| Crystal | Space group | Functional | Result |
|---|---|---|---|
| Sc2FeRuRh4B2 | P4/mbm | DFT (r2SCAN) | nearest neighbours (Rh–B) 2.19 Å; nearest neighbours (Ru–B) 2.21 Å; nearest neighbours (Fe–Rh) 2.59 Å; nearest neighbours (Sc–B) 2.67 Å |
| Rb2PuBr6 | Fm-3m | r2SCAN+rVV10 | nearest neighbours (Pu–Br) 2.74 Å; nearest neighbours (Rb–Br) 3.81 Å |